Computed values

Within r²SCAN and HSE06, Y2CuGe4O12 (P-1) is found to have a static relative permittivity of 8.3.

ZnS (P3m1) was studied in r²SCAN, where its electron Fröhlich parameter αe equals 0.533, its electron polaron stabilization energy equals 23 meV, its polaron mass for electrons equals 0.22 m0 and its mean LO phonon frequency ωLO equals 42 meV.

CaBiO3 (R3, #146) was studied in r²SCAN + SOC (remark: The undoped crystal's own electrons and holes change the coefficient by 10 μV/K or more up to 10¹⁹ per cm³ at 900 K, and the second set's often at heavier doping and lower temperature too. Those values hang on the gap, and on giving electrons and holes the same relaxation time. r2SCAN usually makes a gap too narrow. HSE06 gives these bands a gap of 1.66 eV), where its undoped a-axis Seebeck coefficient at 600 K equals -582 μV K⁻¹, its undoped a-axis Seebeck coefficient at 900 K equals -429 μV K⁻¹, its intrinsic c-axis thermopower at 600 K equals -181 μV K⁻¹ and its intrinsic c-axis thermopower at 900 K equals -123 μV K⁻¹.

Within r²SCAN+rVV10, CaYBiSe4 (P2/m, #10) (at T = 300 K) is found to have a third-order force as a percentage of the second-order force for classical thermal displacements of 19, a percentage share of four-phonon interactions in the scattering of heat-conducting phonons of 8 and an off-diagonal contribution to lattice thermal conductivity in percent of 5.

Within r²SCAN + SOC, Zr3TiS8 (R-3m, #166) (remark: The undoped crystal's own electrons and holes change the coefficient by 10 μV/K or more up to 10¹⁸ per cm³ at 600 K and up to 10¹⁹ at 900 K, and the second set's often at heavier doping and lower temperature too. Those values hang on the gap, and on giving electrons and holes the same relaxation time. r2SCAN usually makes a gap too narrow. HSE06 gives these bands a gap of 1.28 eV) is found to have an undoped a-axis Seebeck coefficient at 600 K of -243 μV K⁻¹, an undoped a-axis Seebeck coefficient at 900 K of -106 μV K⁻¹, an intrinsic c-axis thermopower at 600 K of 477 μV K⁻¹ and an intrinsic c-axis thermopower at 900 K of 339 μV K⁻¹.

Within HSE06 + SOC, Y5ScN6 (C2/m, #12) is found to have an intrinsic Seebeck coefficient at 600 K of -359 μV K⁻¹ and an intrinsic Seebeck coefficient at 900 K of -242 μV K⁻¹.

Within r²SCAN, Ca2GeO4 (P21/c) (at 300 K) is found to have an ω at 50% κph accumulation of 67 cm⁻¹ and an ω at 90% κph accumulation of 282 cm⁻¹.

Within r²SCAN, Cu2CdSnSeS3 (Cm) is found to have a mean force-constant self-term for Cu of 55 N/m, a mean force-constant self-term for Cd of 90 N/m, a mean force-constant self-term for Sn of 196 N/m, a mean force-constant self-term for Se of 127 N/m and a mean force-constant self-term for S of 134 N/m.

Within r²SCAN, Ni5Al3 (Cmmm, #65) is found to have a Ni RMS displacement per axis at 0 K of 0.040 Å and an Al RMS displacement per axis at 0 K of 0.047 Å.

SrMnF5 (C2/c) was studied in r²SCAN+U, where its energy above the convex hull equals 0.0 meV/atom and its ρ equals 3.50 g/cm^3.

Within r²SCAN + SOC, holes in Zr2TiSnO8 (P2, #3) is found to have a thermopower at 900 K for a doping level of 1e+18 cm⁻³ of 868 μV K⁻¹, a thermopower at 900 K for a doping level of 1e+19 cm⁻³ of 670 μV K⁻¹, a thermopower at 900 K for a doping level of 1e+20 cm⁻³ of 472 μV K⁻¹ and a thermopower at 900 K for a doping level of 1e+21 cm⁻³ of 276 μV K⁻¹.

K3SbS4 (Cmc21) was studied in r²SCAN+rVV10, where its spontaneous electric polarisation (Ps) equals 1.4 μC/cm², its upper bound on the polarization switching barrier equals 0.8 meV/atom, its upper bound on the polar well depth equals 0.8 meV/atom, its upper limit of the intrinsic coercive field equals 5.7 MV/cm and its energy of the nonpolar reference structure relative to the polar phase equals 0.8 meV/atom.

Ca3Mg2Cu2As4 (P-3m1, #164) was studied in r²SCAN, where its Ca RMS displacement per axis at 298 K equals 0.096 Å, its Mg RMS displacement per axis at 298 K equals 0.094 Å, its Cu RMS displacement per axis at 298 K equals 0.101 Å and its As RMS displacement per axis at 298 K equals 0.086 Å.

LaTiGe3 (P63/mmc, #194) was studied in r²SCAN, where its mean force-constant self-term for La equals 100 N/m, its mean force-constant self-term for Ti equals 171 N/m and its mean force-constant self-term for Ge equals 122 N/m.

Hf2Se (P63/mmc) was studied in PBEsol + SOC, where its a-axis resistivity at 300 K equals 43 μΩ·cm and its ρc(300 K) equals 170 μΩ·cm.

Within r²SCAN + SOC, AgBi2Se3Cl (P21/m) (remark: The undoped crystal's own electrons and holes change the coefficient by 10 μV/K or more up to 10¹⁸ per cm³ at 600 K and up to 10¹⁹ at 900 K, and the second set's often at heavier doping and lower temperature too. Those values hang on the gap, and on giving electrons and holes the same relaxation time. r2SCAN usually makes a gap too narrow. HSE06 gives these bands a gap of 0.81 eV) is found to have a S (undoped, highest-σ direction, 300 K) of -382 μV K⁻¹, a S (undoped, highest-σ direction, 600 K) of -159 μV K⁻¹, a S (undoped, highest-σ direction, 900 K) of -78 μV K⁻¹, an intrinsic Seebeck coefficient along the second most conductive axis at 300 K of 145 μV K⁻¹, an intrinsic Seebeck coefficient along the second most conductive axis at 600 K of 177 μV K⁻¹ and an intrinsic Seebeck coefficient along the second most conductive axis at 900 K of 154 μV K⁻¹.